First-principles data

r2SCAN+rVV10 gives a C atom (in a molecule with no bond to the surface; bonded to 3 H and Si; one of 3 alike) of intact adsorbed SiMe3(OMe) on hydroxyl-terminated α-Al2O3(0001) at a bridging OH coverage of 15.3 nm⁻² (coverage 0.73 per nm²) a bonded C–H distance of 1.09 angstrom, a bonded C–Si distance of 1.86 angstrom and a vertical distance above the highest heavy atom of the adsorbate-free surface of 3.1 angstrom.